At the r²SCAN+rVV10 level, MgCd4Te5 (I-4m2) shows a heat capacity at constant volume (50 K) of 125 J/(mol K), a heat capacity at constant volume (100 K) of 195 J/(mol K), a heat capacity at constant volume (200 K) of 233 J/(mol K), a heat capacity at constant volume (298 K) of 242 J/(mol K), a heat capacity at constant volume (600 K) of 247 J/(mol K) and a heat capacity at constant volume (1000 K) of 249 J/(mol K).
According to DFT (r2SCAN), RbPt(SO4)2 (P-1) has a heat capacity at constant volume (50 K) of 56 J/(mol K), a heat capacity at constant volume (100 K) of 101 J/(mol K), a heat capacity at constant volume (200 K) of 161 J/(mol K), a heat capacity at constant volume (298 K) of 200 J/(mol K), a heat capacity at constant volume (600 K) of 259 J/(mol K) and a heat capacity at constant volume (1000 K) of 282 J/(mol K).
At the r²SCAN+rVV10 level, monoclinic AgCNO (P21/m, monoclinic) shows a heat capacity at constant volume (50 K) of 30.8 J/(mol K), a heat capacity at constant volume (100 K) of 46.8 J/(mol K), a heat capacity at constant volume (200 K) of 62.8 J/(mol K), a heat capacity at constant volume (298 K) of 71.6 J/(mol K), a heat capacity at constant volume (600 K) of 84.4 J/(mol K) and a heat capacity at constant volume (1000 K) of 91.6 J/(mol K).
At the r²SCAN+rVV10 level, tetragonal AgIn2PSe2 (I-4m2, tetragonal) shows a heat capacity at constant volume (50 K) of 60.6 J/(mol K), a heat capacity at constant volume (100 K) of 101.4 J/(mol K), a heat capacity at constant volume (200 K) of 132.0 J/(mol K), a heat capacity at constant volume (298 K) of 141.0 J/(mol K), a heat capacity at constant volume (600 K) of 147.6 J/(mol K) and a heat capacity at constant volume (1000 K) of 148.8 J/(mol K).